Calculated properties

We ran PBE+U on Mg2Co2Nb2O9 (space group #165) and found that its magnetic moment is 0.40 μB/atom.
When ordered Ge0.25Si0.75O2 (space group #5) ((001) in-plane biaxial strain of +2.4%) is calculated with r²SCAN, the longest distance from O to its first shell of neighbours is 1.740 Å.
When Pt3Zn3Al2 (space group #160) is calculated with PET-OMAD-S (machine-learned potential), the shear modulus (Hill average) is 19.42 GPa, the Young's modulus (Hill average) is 55.12 GPa, the elastic constant C11 is 182.2 GPa, the elastic constant C12 is 147.9 GPa, the elastic constant C13 is 81.47 GPa and the elastic constant C33 is 112.6 GPa.
When MgLa2O4 (space group #139) ((001) in-plane biaxial strain of -0.8%) is calculated with GGA-PBE, the energy relative to the unstrained cell is 1.356 meV/atom and the mean in-plane stress, positive in tension is -2.034 GPa.
When LaBiSc2O6 (space group #155) is calculated with MACE-MPA-0 (machine-learned potential), the formation energy is -3.05 eV/atom.
In experiments on Ta2O5 (phase not stated), the formation enthalpy is -2050 kJ/mol (298 K). When tantala (space group #2) is calculated with GGA-PBE (remark: doubtful: it includes the strain energy of another functional's geometry), the formation energy is -2.83 eV/atom.
We ran r²SCAN on Ir2Ni6TaSi3 (space group #6) and found that its mean distance from the Ta site to its 10 nearest neighbours is 2.573 Å.
We ran HSE06@PBE on Ge2Ga2O5 (space group #164) and found that its theoretical smallest direct gap is 1.871 eV.
We ran HSE on In2GaPAs2 (space group #156) and found that its theoretical band gap is 0.50 eV.
We ran DFT-LDA on Cd2PI (space group #160) (remark: doubtful: the gap is so narrow that the bands may be crossed or inverted) and found that its theoretical smallest direct gap is 0.086 eV.
We ran MACE-MPA-0 (machine-learned potential) on K2NaMnF6 (space group #139) ((001) in-plane biaxial strain of +1.2%) and found that its energy relative to the unstrained cell is 1.124 meV/atom and its mean in-plane stress, positive in tension is 0.931 GPa.
We ran GGA-PBEsol on ordered Ta0.25Nb0.75Se2 (space group #10) (-0.75% uniaxial strain parallel to [100]) and found that its volume is 21.1 Å³/atom.